| formula | space group | system | theory | result |
|---|---|---|---|---|
| Ru₅Si₃ | Pbam | - | HISS | electronic DOS in a window of about ±0.4 eV centered on the Fermi energy 0.369 states/eV per atom |
| Ag₂Pd₃Y₃ | P6₃/mcm | V_Ag× center, 32 atoms per supercell | DFT-r2SCAN | electronic DOS in a window of about ±0.4 eV centered on the Fermi energy 0.557 states/eV per atom |
| Zn₄SSe₃ | Cm | (010) face, 3.9 Å thin film | DFT-PBEsol | electron affinity (EA) 3.32 eV |
| Sc₂AsSb | R-3m | - | DFT-r2SCAN | unit cell dimension a 3.997 Å; lattice parameter c 19.91 Å; density 5.184 g/cc; mean distance to the closest neighbouring atom 2.804 Å; min. internuclear distance 2.764 Å |